First-principles data

DFT (r2SCAN) run on Ru2 Si2 Sr1 (No. 139) finished: Drude plasma frequency = 2.96 eV, rms electron group velocity at E_F = 4.16 ×10⁵ m/s, ρ_0λ product = 25.4 ×10⁻¹⁶ Ω m², ω_p,min = 2.64 eV, maximum plasma energy ħω_p = 3.11 eV, resistivity scaling figure of merit ρλ for the best axis = 22.9 ×10⁻¹⁶ Ω m²
r²SCAN + spin-orbit coupling run on O8 Se1 Ti3 (No. 1) finished: energy separation of the spin-split valence bands = 9 meV, spin-orbit-induced spin splitting in the conduction band = 0.00 meV, spin-splitting parameter α of the conduction band = 0.06 eV Å
DFT (r2SCAN) run on Ge1 Pd1 Si1 Y2 (No. 12) finished: enthalpy of formation = -1.02 eV atom⁻¹
DFT (r2SCAN) run on Co6 Ga5 Ta1 (No. 65) finished: worst-axis resistivity scaling figure of merit ρ_0 × λ = 56.8 ×10⁻¹⁶ Ω m²
r²SCAN+rVV10 run on TlLa3S6 (Cmc21) finished: calculated lowest direct energy gap with spin–orbit effects = 2.02 eV
DFT (r2SCAN) run on Fe1 Ir1 Ti6 (No. 139) (remark: metallic, and in good metals electrons carry most of the heat) finished: Pugh's ductility index (B/G) = 2.26, longitudinal wave speed c_L = 5.41 km s⁻¹, shear sound velocity = 2.86 km s⁻¹, Debye velocity = 3.19 km s⁻¹, characteristic Debye temperature Θ = 380 K, minimum lattice contribution to the thermal conductivity = 0.99 W/(m K)
DFT (r2SCAN) run on Ti2MoGe2 (P4/mbm) finished: average Bader volume per Ti atom = 10.5 Å^3, average Bader volume per Mo atom = 19.5 Å^3, average Bader volume per Ge atom = 18.7 Å^3
DFT (r2SCAN) run on Mg5Ga5Sn (P-6m2) finished: volume-normalized absorption cross section of a small nanosphere in water (400–700 nm) = 6.6 μm²/μm³, volume-normalized absorption cross section of a small nanosphere in water (700–1350 nm) = 1.8 μm²/μm³
DFT (r2SCAN) run on Mo1 Pd3 (No. 139) finished: mean Bader charge on molybdenum atoms = 1.03 e, mean Bader charge on palladium atoms = -0.34 e
r²SCAN+U+rVV10 run on Cl6 Ga1 Na2 Ti1 (No. 1) finished: average electron effective mass = 6.20 m0
r²SCAN + spin-orbit coupling run on 2H-SnS2 finished: energy separation of the spin-split valence bands = 0.00 meV, VB spin-splitting coefficient α = 0.00 eV Å, spin-orbit-induced spin splitting in the conduction band = 0.00 meV, spin-splitting parameter α of the conduction band = 0.00 eV Å
r²SCAN shifted to the HSE06 gap run on Ac2 Cu1 S6 U1 (No. 12) finished: calculated optical absorption onset relative to E_g = 0.07 eV, threshold energy for direct absorption of 10 per micrometer = 1.91 eV, coefficient of direct absorption for 589 nm light = 36 per μm, ideal solar cell efficiency η (thickness L = 0.5 μm, direct absorption) = 25.4 %
DFT (r2SCAN) run on Al1 Cu4 In3 Se8 (No. 1) finished: n(Se 4p) per atom summed over filled states = 4.7, centroid of the occupied Se 4p PDOS (E_VBM = 0) = -3.73 eV
DFT (r2SCAN) run on C4 Fe4 Gd1 Sr1 (No. 123) finished: strontium electric field gradient (V_zz) = -9.21 ×10²¹ V/m², η of the EFG at Sr = 0.04, Sr quadrupolar coupling constant C_Q (absolute value) = 67.9 MHz, maximum strontium nuclear quadrupole resonance (NQR) frequency = 11.3 MHz, gadolinium electric field gradient (V_zz) = -15.9 ×10²¹ V/m², η of the EFG at Gd = 0.02
r²SCAN shifted to the HSE06 gap run on Nd3 O7 Ta1 (No. 63) (remark: 4f levels left out) finished: threshold energy for direct absorption of 1 per micrometer = 5.45 eV, calculated optical absorption onset relative to E_g = 0.32 eV, threshold energy for direct absorption of 10 per micrometer = 5.85 eV, coefficient of direct absorption for 589 nm light = 0.00 per μm, ideal solar cell efficiency η (thickness L = 0.5 μm, direct absorption) = 0.0 %
DFT (r2SCAN) run on Ca2 O6 Pd1 Sn1 (No. 14) finished: hole mass 6° off the ab-plane normal = 3.0 m0, hole effective mass perpendicular to that direction = 2.1 m0